DFT results

r2SCAN+U predicts that Fe1 K1 La2 O4 [P-3m1] has a crystallographic density Dx of 4.89 g/cm3 and a signed distance to the hull of all other phases (positive above) of 118 meV/atom. DFT (r2SCAN) predicts that LaIrGa2 [Cmcm] (no spin) has a crystallographic density Dx of 9.58 g/cm3, an atomisation energy per atom of 4.97 eV/atom and a total DOS at the Fermi energy of 0.68 per eV per atom. r2SCAN+D3 predicts that Cl1 Hg1 [I4/mmm] has a crystallographic density Dx of 7.20 g/cm3 and a signed distance to the hull of all other phases (positive above) of -88 meV/atom. Measurements on it find a density of 7.19 g/cm³ (tetragonal, 298 K, X-ray). r2SCAN+rVV10 predicts that Lu1 Te2 Tl1 [R-3m] has a crystallographic density Dx of 7.94 g/cm3 and a signed distance to the hull of all other phases (positive above) of -51 meV/atom. Measurements on it find a density of 7.73 g/cm³ (α-NaFeO2 type, X-ray density). DFT (r2SCAN) gives Li1 O5 V4 [Immm] a crystallographic density Dx of 5.16 g/cm3, an atomisation energy per atom of 5.82 eV/atom and a total DOS at the Fermi energy of 0.213 per eV per atom. DFT (r2SCAN) predicts that Zr5NiSn3 [P63/mcm] has a crystallographic density Dx of 7.64 g/cm3, a signed distance to the hull of all other phases (positive above) of 27 meV/atom, an atomisation energy per atom of 5.38 eV/atom and a total DOS at the Fermi energy of 0.89 per eV per atom. r2SCAN+U gives KVWBr6 [P312] a crystallographic density Dx of 4.24 g/cm3. DFT (PBE) gives Al2 O4 Pb1 [Ama2] a crystallographic density Dx of 5.22 g/cm3 and an atomisation energy per atom of 5.65 eV/atom. Experimentally, Al2 O4 Pb1 (P21) has a density of 5640 kg/m³.